Simulation summary

Calculations on KAl11O16F2 (space group R-3m) with r2SCAN meta-GGA yield a volume per atom of 11 A^3/atom.